HSE06+D3 predicts that Cu2MnTe2 in R-3m has a largest local moment of 4.41 μB, a saturation magnetic polarisation J_s of 0.00 T and an energy change from FM to the most stable non-FM ordering of -27 meV per magnetic atom. r²SCAN+U gives Ca2FeOsO6 in Pna2_1, no. 33 a largest local moment of 3.87 μB, a saturation magnetic polarisation J_s of 0.00 T and an energy change from FM to the most stable non-FM ordering of -201 meV per magnetic atom. r²SCAN predicts that Fe7Ni3 in C2/m, no. 12 has a largest local moment of 2.99 μB, a saturation magnetic polarisation J_s of 2.23 T, a modulus of the electron spin polarization P(E_F) of 60 % and an energy change from FM to the most stable non-FM ordering of 77 meV per magnetic atom. As measured, Fe0.7Ni0.3 (alloy) has a saturation moment per atom of 2.272 μB (2 K, mean moment, mainly bcc with minor fcc before annealing). r²SCAN+U predicts that TlV2O5 in P21/c (remark: the magnetic order is undecided) has a largest local moment of 0.67 μB, a saturation magnetic polarisation J_s of 0.09 T and an energy change from FM to the most stable non-FM ordering of 0.0 meV per magnetic atom.